Computed values

| crystal | space group | system | functional | remark | result |
|---|---|---|---|---|---|
| MoCrNi2 | P4/mmm | +2.4% biaxial strain in the (001) plane | LAK | doubtful | electronic DOS in a window of about ±0.2 eV centered on the Fermi energy 1.065 states/eV per atom; mean Fermi speed 3.043 10⁵ m/s |
| CoCu | P-6m2, no. 187 | - | r²SCAN | - | electronic DOS in a window of about ±0.2 eV centered on the Fermi energy 0.581 states/eV per atom; mean Fermi speed 4.892 10⁵ m/s; spin polarization P close to the Fermi level -53.82 %; maximum spin magnetic moment on a single atom 1.976 Bohr magnetons |